r²SCAN+rVV10 predicts that the reaction Ge-Ge + H2S → Ge-SH + H-Ge of one molecule with one Ge-Ge bond in amorphous GeSe (at one 2.59 Å bond picked for a low transition state, with the attacked Ge bonded to 3 Se and 1 Ge, and the leaving Ge to 2 Se and 2 Ge at angles of 95°, 100° and 168° to the bond, in the product) (remark: a learned potential made the glass; other bonds change too) has a distance from the attacked Ge to the leaving Ge of 3.47 Å, a distance from the attacked Ge to the molecule's S of 2.69 Å, a distance from the molecule's S to the transferred H of 2.60 Å and a distance from the leaving Ge to the transferred H of 1.54 Å.